Calculated properties

the reaction MoF6* → MoF5* + F* on Mo(110) precovered with 5.3 NH per nm², 1.12 nm² cell by harmonic transition-state theory on rev-vdW-DF2 (remark: this method missed its lab check on clean surfaces' barriers; the layer rearranges into a higher form than its reference, and a lower one may exist; any barrier to entering the layer is left out; DFT didn't follow the whole path; the saddle is mainly another motion than the bond's breaking; may be too fast, as any rise to the separated fragments isn't counted) → log10 of the unblocked reaction probability per gas-surface encounter at 300 °C (no blocking by the layer) 0.0
the reaction O2* → 2 O* on Rh(111) precovered with 6.0 O per nm², 1.01 nm² cell by harmonic transition-state theory on rev-vdW-DF2 (remark: this method missed its lab check on clean surfaces' barriers; any barrier to entering the layer is left out) → log10 of the unblocked reaction probability per gas-surface encounter at 300 °C (no blocking by the layer) 0.0